Simulation summary

Formula & System & Method & Remark & Mass-weighted displacement ΔQ between the charge states (+1/-1) [amu^½ Å] \\
\hline
interstitial H near the interface of HfO2/SiO2 on Si(110) & 2.3 Å into the amorphous HfO2 from interface 3, the second interface of SiO2 with HfO2, bonded to 1 O at charge +1, bonded to 3 Hf at charge -1 & HSE06 hybrid DFT & one site in one model; one charge is only metastable; its depth differs with its charge; this method missed its lab check; includes rebonding & 12.8 \\